Calculated properties

Task: estimate the HSE06 result for MgSe (R3m).
Answer: volume 26.3 Å^3/atom

Q: What does HSEsol give for CrFe4Pt (F-43m)?
A: The volume is 13.3 Å^3/atom.